Computed values

The recoil ejection of Si from the surface of bare C54-TiSi2(001) (kick 25° from the outward normal at a random open azimuth to the Si atom, which has 4 Si-Ti and 3 Si-Si bonds to the surface and is outermost, 1.57 nm² cell at 0 K, one trajectory after a recoil of 8.072 eV) was studied in r2SCAN molecular dynamics, where its outward z-displacement of Si at time 8.53 fs equals 0.57 Å, its outward z-displacement of Si at time 16.09 fs equals 1.06 Å, its outward z-displacement of Si at time 23.94 fs equals 1.54 Å, its outward z-displacement of Si at time 32.19 fs equals 2.02 Å, its outward z-displacement of Si at time 42.73 fs equals 2.55 Å and its outward z-displacement of Si at time 54.36 fs equals 3.05 Å.